DFT results

Within DFT (r2SCAN), a neutral P-site vacancy (site 6 of 7) in rhombohedral Al6BP7 in R3m (42 atoms per supercell) (remark: doubtful) is found to have a largest spin moment on one atom of 0.332 μB.